Computed values

Task: estimate the DFT (PBEsol) result for Co at the Σ3 STGB (boundary plane (111), tilt axis [1-10]) in bcc W (GB solute coverage = 1.44 atoms nm⁻²) (remark: the same calculation in r2SCAN missed its lab check).
Answer: segregation energy from its most stable site in bulk W (negative if bound) (most stable site) -1.93 eV